compound; symmetry; case; functional; calculated bandgap [eV]
K2NaSbO4; I-4; (100) surface, 6.1 Å film; HSE06; 4.50
IrCuZnGa; -; (100) slab, approximately 10 Å thick, with Au on the outermost Cu sites; LDA; 0.00